compound & symmetry & case & observed & functional & remark & computed band gap [eV] \\
\hline
V3Al & Pm-3n & - & band gap 0 eV (A15, a metal, no gap) & optB88-vdW & - & 0.00 \\
AlBiS$_2$ & P2/c & - & - & WC & - & 0.00 \\
SrNiSn$_2$ & P2$_1$/m & - & - & AM05 & - & 0.00 \\
Nb$_7$Ir$_6$(10$\bar{1}$1) & R$\bar{3}$m & 4.5 Å slab & - & HSE06 & - & 0.00 \\
WSTe(110) & F$\bar{4}$3m & 9.0 Å slab & - & HSE06 & - & 0.00 \\
SrNiF$_6$ & R$\bar{3}$m & - & - & PBEsol+U & - & 1.56 \\
SrZrF$_6$ & Fm$\bar{3}$m & - & - & HSE06 & - & 9.32 \\
ordered Ba$_{0.5}$Sr$_{1.5}$NiBiO$_6$ & P$\bar{4}$m2 & - & - & r2SCAN & - & 0.00 \\
SrMg$_2$Pt & R3m & - & - & HISS & - & 0.00 \\
BaLa$_3$ & R$\bar{3}$m & - & - & HSE06 & - & 0.00 \\
Mg$_6$Y$_6$PdPtAg$_2$Al$_2$ & P$\bar{6}$ & - & - & LAK & - & 0.00 \\
Cd4FeOTeSe3 & P1 & - & - & PBEsol+DMFT & - & 0.26 \\
ordered PbS$_{0.25}$Se$_{0.75}$(010) & C2/m & 4.3 Å slab & - & SCAN & - & 1.78 \\
Rb2SrSnTe4 & I-42m & (100) surface, 13.0 Å film & - & rev-vdW-DF2 & - & 1.30 \\
Zn6TeS5 & P31m & - & - & LDA & - & 1.46 \\
Mg$_2$Ga(0001) & P6$_3$/mmc & 14.4 Å slab & - & HSE12 & - & 0.00 \\
HfTi$_2$C$_2$N(110) & I4mm & 6.6 Å slab & - & MS-PBEl & - & 0.00 \\
In$_5$AlAs$_4$P$_2$ & P1 & - & - & PBEsol & - & 0.35 \\
ordered In$_{0.6}$Ga$_{0.4}$Te(001) & I4/mmm & 15.0 Å slab & - & HSE06 & - & 0.00 \\
HfTa$_2$NbC$_4$(11$\bar{2}$0) & R3m & 6.3 Å slab & - & HSE06 & - & 0.00 \\
Nb$_2$VSe$_4$ & C2/m & - & - & HSE06 & not the ground state & 0.00 \\
SrSn$_2$Se$_3$ & P$\bar{3}$m1 & - & - & HSE06 & - & 0.76 \\
AcZnAsO(100) & P4/nmm & 6.2 Å slab & - & HSE06 & - & 1.21 \\
ordered Hf$_{0.5}$Zr$_{0.5}$SSe & C2/m & two-dimensional (2D) nanosheet, 3-layer slab & - & HSE03 & - & 1.24 \\